{"formula": "α-cristobalite SiO₂(101) with 4.9 single silanols per nm² after addition of 4.9 HCl per nm²", "case": "recoil ejection of HCl from the surface, 0.6858 eV recoil of HCl as a whole along the outward surface normal, no covalent bonds to the surface, H 0.34 Å below the highest atom, 1.63 nm² cell, 0 K, single trajectory", "xc": "r2SCAN molecular dynamics", "outward z-displacement of HCl at time 28.3 fs [angstrom]": 0.53, "outward z-displacement of HCl at time 56.8 fs [angstrom]": 1.01, "outward z-displacement of HCl at time 89.8 fs [angstrom]": 1.5, "outward z-displacement of HCl at time 128.8 fs [angstrom]": 2.02, "outward z-displacement of HCl at time 170.8 fs [angstrom]": 2.5, "outward z-displacement of HCl at time 220.3 fs [angstrom]": 3}